Simulation summary

Calculations on a Ge dangling bond (backed by two Si and one Ge) with N in place of the Ge near the interface of SiO2 on relaxed Si0.25Ge0.75(001) (Si₀.₂₅Ge₀.₇₅ side of interface 1, d = 1.4 Å) with TASK (remark: one site in one model; a metastable level in HSE06; the same calculation in HSE06 missed its lab check) yield a Fermi level position above the Si₀.₂₅Ge₀.₇₅ VBM where the stable charge state changes between 0 and -1 of 0.81 eV.